O8SiSnSr4 (space group F222); DFT-r2SCAN (remark: doubtful: two programs disagree under PBEsol); hole mass (harmonic mean over directions) 2.701 m_e